DFT results

- SnCoMgO4 (Pnma): PBE+U largest spin moment on one atom 2.720 μB
- potassium hexachloromolybdate(IV) (K2MoCl6) (Fm-3m): PBEsol (remark: doubtful) largest spin moment on one atom 1.560 μB
- CoZn5O6 (P3m1), -1% biaxial strain in the (0001) plane: PBE largest spin moment on one atom 2.635 μB
- SnCu2Ni3O8 (P63mc): r2SCAN largest spin moment on one atom 1.290 μB
- SrNi2Bi2O8 (R-3): PBE+U largest spin moment on one atom 1.760 μB
- CaMnO3 (Pnma), spins ferromagnetic: mBJ largest spin moment on one atom 2.498 μB; vs experiment: CaMnO3 (perovskite, Pnma): ordered moment 2.7 μB (for Mn, 97% of Mn as Mn4+)
- W3ReSe8 (P-6m2): LDA largest spin moment on one atom 0.000 μB
- VTiO4 (I-4m2), under biaxial strain of +3.6% in the (001) plane: HSE06 largest spin moment on one atom 0.801 μB